First-principles data

crystal, symmetry, functional, complexity factor of the electrons in HSE06, "electron mass in HSE06, in the lightest direction [mₑ]", "electron mass in HSE06, in the heaviest direction [mₑ]", "least vertical distance from the electrons' band to the next, near its edge, in HSE06 [eV]", assured complexity factor of the electrons in HSE06, assured density-of-states mass of the electrons in HSE06 [mₑ]
In2GeTe, I-42d, HSE, 0.8, 0.03, 0.03, 1.31, 0.8, 0.02